Within r²SCAN, a Ga atom (neighbours O at 1.81, 1.83 and 1.96 Å; H at 1.68 Å; nearest metal Ga at 2.85 Å; 1.68 Å from the defect) at an O vacancy holding two H (charge +2; as one H on metal and a hydroxyl; the missing O was bonded to 2 Ga and 1 Zn; nearest metals Ga at 1.8 Å, Ga at 1.9 Å, Zn at 3.2 Å, Ga at 3.4 Å and Ga at 3.5 Å) in Ga-Zn-O in the amorphous phase (Ga:Zn at. ratio 2:1) (remark: such values missed their lab check; a learned potential made the glass) is found to have a quadrupole interaction constant C_Q of the ⁷¹Ga nucleus of -24.8 MHz and an asymmetry parameter η of the electric field gradient tensor of 0.77.
Within LAK on r²SCAN geometries, a Ga atom (neighbours O at 1.82, 1.84, 1.85 and 1.85 Å; nearest metal Ga at 2.94 Å; 2.8 Å from the defect) at interstitial H (charge +1; as a hydroxyl; nearest metals Ga at 2.4 Å, Zn at 2.7 Å, Ga at 2.8 Å, Zn at 2.8 Å and Ga at 3.4 Å) in Ga-Zn-O in the amorphous phase (Ga:Zn at. ratio 1:1) (remark: such values missed their lab check; a learned potential made the glass) is found to have a quadrupole interaction constant C_Q of the ⁷¹Ga nucleus of 4.7 MHz and an asymmetry parameter η of the electric field gradient tensor of 0.30.
A Ga atom (bonded to 5 O; 3.75 Å from the defect) at interstitial H (charge +1; as a hydroxyl; nearest metals Ga at 2.3 Å, Zn at 2.3 Å, Ga at 2.4 Å, Ga at 2.5 Å and In at 2.8 Å) in In-Ga-Zn oxide (amorphous, 1:4:1 metal atomic ratio) was studied in r²SCAN (remark: such values missed their lab check; a learned potential made the glass), where its quadrupole interaction constant C_Q of the ⁷¹Ga nucleus equals 13.2 MHz and its asymmetry parameter η of the electric field gradient tensor equals 0.89.
Within HSE06 on r²SCAN geometries, a Ga atom (bonded to 4 O; 2.88 Å from the defect) at interstitial H (charge +1; as a hydroxyl; nearest metals Ga at 2.3 Å, Ga at 2.4 Å, Ga at 2.4 Å, Ga at 2.5 Å and Ga at 2.9 Å) in amorphous Ga2O3 (remark: such values missed their lab check; a learned potential made the glass) is found to have a quadrupole interaction constant C_Q of the ⁷¹Ga nucleus of 18.9 MHz.
Within r²SCAN, a Ga atom (bonded to 4 O at 1.85 to 1.87 Å) in amorphous In-Ga-Zn oxide (In:Ga:Zn = 2:3:1) (defect-free, quenched sample 4) (remark: such values missed their lab check; a learned potential made the glass; the sign means little, as η is near 1) is found to have a quadrupole interaction constant C_Q of the ⁷¹Ga nucleus of 11.9 MHz and an asymmetry parameter η of the electric field gradient tensor of 0.99.
A Ga atom (bonded to 4 O; 3.84 Å from the defect) at an O vacancy with one H 3.4 Å away (charge +1; as H on metal; the missing O was bonded to 1 In and 3 Ga; the metals nearest to the vacant site are Ga at 1.8 Å, Ga at 2.0 Å, Ga at 2.2 Å, In at 2.7 Å and Ga at 3.3 Å) in amorphous In-Ga oxide (In:Ga = 1:2) was studied in r²SCAN (remark: such values missed their lab check; a learned potential made the glass), where its quadrupole interaction constant C_Q of the ⁷¹Ga nucleus equals 20.2 MHz and its asymmetry parameter η of the electric field gradient tensor equals 0.59.
A Ga atom (bonded to 4 O at 1.81 to 1.86 Å) (the 2nd highest in coupling of 3 such) in Ga-Zn-O in the amorphous phase (Ga:Zn at. ratio 5:1) (quenched structure 8, no defects) was studied in r²SCAN (remark: such values missed their lab check; a learned potential made the glass), where its quadrupole interaction constant C_Q of the ⁷¹Ga nucleus equals 10.0 MHz and its asymmetry parameter η of the electric field gradient tensor equals 0.40.
A Ga atom (bonded to 5 O; 3.19 Å from the defect) at interstitial H (charge -1; as H on metal; nearest metals Ga at 1.5 Å, Zn at 2.3 Å, Ga at 3.1 Å, Ga at 3.2 Å and Ga at 3.2 Å) in amorphous In-Ga-Zn oxide (In:Ga:Zn = 1:2:1) was studied in LAK on r²SCAN geometries (remark: such values missed their lab check; a learned potential made the glass; usually not the lowest form at this charge; the sign means little, as η is near 1), where its quadrupole interaction constant C_Q of the ⁷¹Ga nucleus equals -10.0 MHz.
Within r²SCAN, a Ga atom (bonded to 4 O; 3.16 Å from the defect) at an O vacancy with one H 3.9 Å away (charge -1; as H on metal; the missing O was bonded to 1 Ga and 3 Zn; the metals nearest to the vacant site are Ga at 1.6 Å, Zn at 1.6 Å, Ga at 2.0 Å, Ga at 3.2 Å and Ga at 3.3 Å) in In-Ga-Zn oxide (amorphous, 1:3:2 metal atomic ratio) (remark: such values missed their lab check; a learned potential made the glass; it may ionize in a larger cell; metals trap two of the electrons, and in HSE06 such forms are almost never as stable as charge +1; the sign means little, as η is near 1) is found to have a quadrupole interaction constant C_Q of the ⁷¹Ga nucleus of -9.8 MHz and an asymmetry parameter η of the electric field gradient tensor of 0.91.
A Ga atom (bonded to 4 O; 3.59 Å from the defect) (the higher in coupling of 2 such) at an O vacancy holding one H (charge +1; as H on metal; the missing O was bonded to 3 Ga; nearest metals Ga at 1.9 Å, Ga at 2.1 Å, Ga at 2.4 Å, Ga at 3.4 Å and Ga at 3.6 Å) in In-Ga-O in the amorphous phase (In:Ga at. ratio 1:5) was studied in HSE06 on r²SCAN geometries (remark: such values missed their lab check; a learned potential made the glass; includes a lasting rearrangement of the glass), where its quadrupole interaction constant C_Q of the ⁷¹Ga nucleus equals 24.6 MHz.
A Ga atom (bonded to 5 O; 3.81 Å from the defect) at an O vacancy with one H 4.0 Å away (charge -1; as H on metal; the missing O was bonded to 2 In and 2 Zn; the metals nearest to the vacant site are Ga at 1.6 Å, In at 1.6 Å, Zn at 2.1 Å, Ga at 3.2 Å and Zn at 3.4 Å) in In-Ga-Zn oxide (amorphous, 3:1:1 metal atomic ratio) was studied in r²SCAN (remark: such values missed their lab check; a learned potential made the glass; it may ionize in a larger cell; metals trap two of the electrons, and in HSE06 such forms are almost never as stable as charge +1), where its quadrupole interaction constant C_Q of the ⁷¹Ga nucleus equals 13.0 MHz and its asymmetry parameter η of the electric field gradient tensor equals 0.49.
Within r²SCAN, a Ga atom (bonded to 4 O at 1.84 to 1.89 Å) in In-Ga-Zn oxide (amorphous, 1:3:6 metal atomic ratio) (quenched structure 7, no defects) (remark: such values missed their lab check; a learned potential made the glass) is found to have a quadrupole interaction constant C_Q of the ⁷¹Ga nucleus of 16.8 MHz and an asymmetry parameter η of the electric field gradient tensor of 0.51.
Within LAK on r²SCAN geometries, a Ga atom (bonded to 4 O; 2.60 Å from the defect) at interstitial H (charge -1; as a hydroxyl; nearest metals Ga at 2.6 Å, Ga at 2.6 Å, In at 2.6 Å, Ga at 2.6 Å and In at 2.7 Å) in In-Ga-Zn oxide (amorphous, 3:2:1 metal atomic ratio) (remark: such values missed their lab check; a learned potential made the glass; it may ionize in a larger cell; metals trap two of the electrons, and in HSE06 such forms are almost never as stable as charge +1) is found to have a quadrupole interaction constant C_Q of the ⁷¹Ga nucleus of 16.6 MHz.
Within LAK on r²SCAN geometries, a Ga atom (bonded to 4 O; 3.27 Å from the defect) at an O vacancy holding one H (charge -1; as H on metal; the missing O was bonded to 3 In and 1 Ga; nearest metals In at 1.9 Å, Ga at 2.1 Å, In at 2.1 Å, In at 2.6 Å and In at 3.3 Å) in In-Ga-O in the amorphous phase (In:Ga at. ratio 2:1) (remark: such values missed their lab check; a learned potential made the glass; the structure isn't a minimum in HSE06; it may ionize in a larger cell; metals trap two of the electrons, and in HSE06 such forms are almost never as stable as charge +1) is found to have a quadrupole interaction constant C_Q of the ⁷¹Ga nucleus of 15.5 MHz.
A Ga atom (bonded to 4 O; 3.21 Å from the defect) at interstitial H (charge +1; as a hydroxyl; nearest metals Zn at 2.4 Å, Zn at 2.5 Å, Zn at 2.5 Å, Zn at 2.6 Å and Zn at 2.8 Å) in Ga-Zn-O in the amorphous phase (Ga:Zn at. ratio 1:5) was studied in r²SCAN (remark: such values missed their lab check; a learned potential made the glass; includes a lasting rearrangement of the glass), where its quadrupole interaction constant C_Q of the ⁷¹Ga nucleus equals -16.1 MHz and its asymmetry parameter η of the electric field gradient tensor equals 0.49.
Within LAK on r²SCAN geometries, a Ga atom (neighbours O at 1.81, 1.83, 1.85 and 1.87 Å; nearest metal Ga at 2.95 Å; 2.35 Å from the defect) at interstitial H (charge +1; as a hydroxyl; nearest metals Ga at 2.3 Å, Ga at 2.4 Å, Ga at 2.7 Å, Ga at 2.8 Å and In at 2.9 Å) in In-Ga-O in the amorphous phase (In:Ga at. ratio 1:1) (remark: such values missed their lab check; a learned potential made the glass) is found to have a quadrupole interaction constant C_Q of the ⁷¹Ga nucleus of -16.3 MHz and an asymmetry parameter η of the electric field gradient tensor of 0.54.